Computed values

hydroxylated monoclinic HfO2(-111) surface with 2.3 terminal and 2.3 bridging OH groups per nm², reaction Hf(NEtMe)4 → Hf(NEtMe)3* + NEtMe* (with further changes of bonds; Hf(NEtMe)4 = tetrakis(ethylmethylamido)hafnium), supercell area 1.31 nm², p_gas = 10 Pa | transition-state theory on ωB97M-V//r2SCAN+rVV10 (remark: r2SCAN+rVV10 missed its lab check on sticking probabilities; crowded by its periodic images; other bonds change too; the product can fall back, so it assumes a further step that takes 1 s; with estimated vibrations) | log₁₀ of the net reaction rate per surface site (s⁻¹) at 150 °C, side reactions ignored 3.5 | log₁₀ of the net reaction rate per surface site (s⁻¹) at 250 °C, side reactions ignored 4.0 | log₁₀ of the net reaction rate per surface site (s⁻¹) at 350 °C, side reactions ignored 3.9 | log₁₀ of the net reaction rate per surface site (s⁻¹) at 450 °C, side reactions ignored 1.0